## monoclinic HfPtS$_{4}$ in #10, biaxially strained by -3.6% in the (100) plane, cell otherwise fixed
SCAN results
calculated smallest direct gap: 1.007 eV